| Crystal | Space group | System | Theory | Distance from the Cu atom to its nearest neighbour, N (charge -1) [Å] | Displacement of the Cu atom from the lattice site (charge -1) [Å] | Distance from the Cu atom to its nearest neighbour, N (charge -2) [Å] | Displacement of the Cu atom from the lattice site (charge -2) [Å] | Distance from the Cu atom to its nearest neighbour, N (charge -3) [Å] | Displacement of the Cu atom from the lattice site (charge -3) [Å] |
|---|---|---|---|---|---|---|---|---|---|
| Si2CN4 | Aea2 | substitutional Cu on the Si site (Cu_Si) | DD-RSH-CAM | 1.89 | 0.40 | 1.93 | 0.22 | 1.98 | 0.31 |